Task: estimate the GGA-PBEsol result for an Y_La center in La2Au3GaAl4 (C222, #21) (1 out of 6).
Answer: density of states within about 0.4 eV of the Fermi level 0.440 states/eV per atom

Q: What does r²SCAN give for a neutral In-on-Rh antisite in Y3Rh2AuIn3 (P31m) (27-atom cell)?
A: The density of states within about 0.4 eV of the Fermi level is 0.557 states/eV per atom.

Task: estimate the rev-vdW-DF2 result for Sr6LiMgIn4 (C2/m).
Answer: density of states within about 0.4 eV of the Fermi level 0.726 states/eV per atom

Q: What does r²SCAN give for a neutral V_Y center (next to 1 In and 5 Se) in Y5InSe4 (I4/m, #87) (30-site supercell)?
A: The density of states within about 0.4 eV of the Fermi level is 0.295 states/eV per atom.

Task: estimate the r²SCAN+rVV10+SOC result for an In_Pd center in TiPd2 (I4/mmm, #139) (1 out of 18).
Answer: density of states within about 0.4 eV of the Fermi level 0.526 states/eV per atom

Q: What does SOGGA give for a Li_Ga center (10-fold site) in BaZn2Ga6 (P4/mmm, #123) (1 out of 24)?
A: The density of states within about 0.4 eV of the Fermi level is 0.330 states/eV per atom.

Task: estimate the GGA-PBEsol result for a Ru_Ir center in TiFe2Ir (F-43m, #216) (1 out of 8).
Answer: density of states within about 0.4 eV of the Fermi level 0.540 states/eV per atom, spin polarisation near the Fermi level -9.02 %, net spin moment of the cell 39.09 μB and largest spin moment on one atom 2.879 μB

Task: estimate the GGA-PBEsol result for MnFe4Al3 (P4/mmm, #123).
Answer: density of states within about 0.4 eV of the Fermi level 1.111 states/eV per atom and largest spin moment on one atom 1.784 μB

Q: What does r²SCAN+SOC give for a neutral V_Sn center (4-fold site) in La2Ir4Sn3Ge (P-4m2, #115) (30-site supercell)?
A: The density of states within about 0.4 eV of the Fermi level is 0.505 states/eV per atom.

Task: estimate the OFR2 result for an Ag_Ta center in L12 TaRh3 (1 out of 8).
Answer: density of states within about 0.4 eV of the Fermi level 0.747 states/eV per atom

Q: What does GGA-PBEsol give for Pb substituting for Mn in B2 MnPd (Pm-3m) (1 in 16)?
A: The density of states within about 0.4 eV of the Fermi level is 0.623 states/eV per atom, the spin polarisation near the Fermi level is -2.96 %, the net spin moment of the cell is 3.896 μB and the largest spin moment on one atom is 3.896 μB.

Q: What does DFT-LDA give for a Li_Ga center (site 1 of 2) in MgGa3 (I4/mmm, #139) (x_Li = 16.7%)?
A: The density of states within about 0.4 eV of the Fermi level is 0.345 states/eV per atom.

Task: estimate the r²SCAN result for a neutral V_Bi center in Sc2Zr2BiAs (I4mm, #107) (30-site supercell).
Answer: density of states within about 0.4 eV of the Fermi level 0.928 states/eV per atom

Task: estimate the GGA-PBEsol result for a C_N center in Hf4InGaN2 (P-6m2, #187) (1 out of 8).
Answer: density of states within about 0.4 eV of the Fermi level 0.326 states/eV per atom

Task: estimate the DFT-LDA result for a Cd_Al center in CaMgAl4 (F-43m, #216) (x_Cd = 3.12%).
Answer: density of states within about 0.4 eV of the Fermi level 0.508 states/eV per atom

Task: estimate the r²SCAN result for a Cu_Au center (next to 11 Au and 1 Ir) in IrAu8 (I4/mmm, #139) (x_Cu = 6.25%).
Answer: density of states within about 0.4 eV of the Fermi level 0.514 states/eV per atom

Task: estimate the OFR2 result for a neutral V_Ca center (9-fold site) in Ca5Bi3O12 (P-62m, #189) (40-site supercell).
Answer: density of states within about 0.4 eV of the Fermi level 0.021 states/eV per atom

Task: estimate the r²SCAN+rVV10 result for a neutral V_Si center in Fe6CoSi (P4/mmm, #123) (32-site supercell).
Answer: density of states within about 0.4 eV of the Fermi level 0.492 states/eV per atom, spin polarisation near the Fermi level -29.72 %, net spin moment of the cell 69.33 μB and largest spin moment on one atom 2.931 μB

Task: estimate the GGA-PBEsol result for a neutral V_O center (next to 2 Ti) in Ba3Ti2MoO9 (P-3m1, #164) (30-site supercell).
Answer: density of states within about 0.4 eV of the Fermi level 0.348 states/eV per atom

Task: estimate the r²SCAN result for a neutral v_Co center in V2Co2Zn (P4/mbm, #127) (30-site supercell).
Answer: density of states within about 0.4 eV of the Fermi level 0.784 states/eV per atom

Task: estimate the HSE result for a neutral Al_Pt center in Ti2PtNiAl2 (P-6m2, #187) (36-site supercell).
Answer: density of states within about 0.4 eV of the Fermi level 0.528 states/eV per atom

Task: estimate the r²SCAN result for Pb substituting for Mg in BaMgCu2 (R-3m) (1 in 8).
Answer: density of states within about 0.4 eV of the Fermi level 0.516 states/eV per atom

Task: estimate the r²SCAN result for a neutral V_Ag center (6-fold site) in CsAgCl3 (I4/mmm, #139) (40-site supercell).
Answer: density of states within about 0.4 eV of the Fermi level 0.272 states/eV per atom

Q: What does r²SCAN+rVV10 give for La2Ir3Ga (R-3m, #166)?
A: The density of states within about 0.4 eV of the Fermi level is 0.511 states/eV per atom.